DFT results

* HfTi$_{4}$N (C2/c): DFT-PBEsol electronic DOS in a window of about ±0.4 eV centered on the Fermi energy 0.942 states/eV per atom
* Ni$_{4}$Te$_{3}$SO$_{4}$ (I4mm), no spin: DFT-PBEsol electronic DOS in a window of about ±0.4 eV centered on the Fermi energy 0.726 states/eV per atom, energy with respect to the ferromagnetically initialized state 18.13 meV per Ni atom
* CoNi$_{2}$Pt$_{3}$Al$_{6}$ (Pm): DFT-PBEsol electronic DOS in a window of about ±0.4 eV centered on the Fermi energy 0.460 states/eV per atom
* C$_{18}$H$_{12}$N$_{2}$Se$_{2}$ (P$\bar{1}$), at 6 GPa: HSE06+D3(BJ) electronic DOS in a window of about ±0.4 eV centered on the Fermi energy 0.045 states/eV per atom